DFT results

| crystal | symmetry | functional | Debye temperature (elastic) [K] |
|---|---|---|---|
| SrMgZn intermetallic | P-6m2 | PBEsol | 207.9 |